r2SCAN+rVV10 run on Rb3Ge2Br7 (P21/c), (111) surface finished: E_surf = 0.24 J m-2